Computed values

wurtzite ZnO:Ge with 4.17% cation-site substitution and 4.17% of cation sites vacant for charge compensation, zero pressure, one Zn44Ge2O48 SQS by r2SCAN+rVV10 (remark: not checked against measurements) → cell parameter a 3.225 angstrom, lattice constant c 5.186 angstrom